Simulation summary

[LAK ΔSCF on r2SCAN geometries] amorphous Ga-Zn mixed oxide with a molar Ga-to-Zn ratio of 2:1, pristine, quenched model 5 (remark: such values missed their lab check; a learned potential made the glass): change in the mean binding-energy difference O 1s less Ga 2p (relative to crystalline β-Ga2O3) = -0.03 eV, change in the mean binding-energy difference O 1s less Zn 2p (relative to crystalline ZnO) = -0.06 eV
[r2SCAN ΔSCF] amorphous mixed oxide of indium, gallium and zinc in the atomic proportions 2:1:1, free of defects (remark: such values missed their lab check; a learned potential made the glass): change in the mean binding-energy difference O 1s less Ga 2p (relative to crystalline β-Ga2O3, mean over 8 quenched samples) = -0.37 eV, change in the mean binding-energy difference O 1s less Ga 2p (relative to crystalline β-Ga2O3, lowest of 8 quenched samples) = -0.45 eV, change in the mean binding-energy difference O 1s less Ga 2p (relative to crystalline β-Ga2O3, highest of 8 quenched samples) = -0.28 eV, scatter (1σ) of the change in the mean binding-energy difference O 1s less Ga 2p (over 8 quenched samples) = 0.07 eV, change in the mean binding-energy difference O 1s less In 3d (relative to crystalline In2O3, mean over 8 quenched samples) = 0.03 eV, change in the mean binding-energy difference O 1s less In 3d (relative to crystalline In2O3, lowest of 8 quenched samples) = -0.01 eV